Computed values

1. TiNbIrPtB5(0001) slab (No. 164): DFT (r2SCAN) workfunction 5.22 eV
2. Ta5Se2(001) slab (No. 139): r²SCAN+D4 workfunction 3.84 eV
3. NaCrAs(001) slab (No. 129): r²SCAN+rVV10 workfunction 2.43 eV
4. SmNi4Si (Cmmm), (131) surface, no spin: DFT (r2SCAN) workfunction 4.04 eV
5. Co23B6(111) slab (No. 225): DFT (r2SCAN) workfunction 4.53 eV
6. MgCu3(01-15) slab (No. 166): DFT (r2SCAN) workfunction 4.11 eV
7. Li2TaO3(105) slab (No. 71): DFT (r2SCAN) workfunction 1.70 eV
8. Co2OsAl3 (P-3m1), (10-12) surface: DFT (r2SCAN) workfunction 4.88 eV